Computed values

- non-crystalline HfO₂ with 6.7 surface OH groups per square nanometer, reaction [C4H9S]* + ZrCl4 → Cl* + [C4H9S]ZrCl3 at a full inhibitor layer of butanethiol (bound by BuSH + OH* → C4H9S* + H2O; 3.3 per nm²), 1.19 nm² periodic slab model: HSE06-D3(BJ)//r²SCAN+rVV10 (remark: not checked against measurements; one patch of a glass that a learned potential made) overall reaction energy, separated reactants to separated products 0.42 eV